Computed values

With DD-RSH-CAM, we obtain for a substitutional hydrogen impurity at the arsenic site in Al$_2$SbAs (P$\bar{4}$m2) (alloy with ordered site occupancies) a distance from the H atom to its nearest neighbour, Al (charge +2) of 1.87 Å, a displacement of the H atom from the lattice site (charge +2) of 1.10 Å, a distance from the H atom to its nearest neighbour, Al (charge 0) of 1.79 Å, a displacement of the H atom from the lattice site (charge 0) of 1.40 Å, a distance from the H atom to its nearest neighbour, Al (charge -2) of 1.62 Å and a displacement of the H atom from the lattice site (charge -2) of 1.24 Å.
Calculations on a substitutional hydrogen impurity at the phosphorus site in InAl$_3$P$_4$ (P$\bar{4}$3m) (alloy with ordered site occupancies) with r²SCAN yield a distance from the H atom to its nearest neighbour, Al (charge +2) of 1.78 Å, a displacement of the H atom from the lattice site (charge +2) of 0.89 Å, a distance from the H atom to its nearest neighbour, Al (charge 0) of 1.84 Å, a displacement of the H atom from the lattice site (charge 0) of 1.32 Å, a distance from the H atom to its nearest neighbour, Al (charge -1) of 1.72 Å and a displacement of the H atom from the lattice site (charge -1) of 1.28 Å.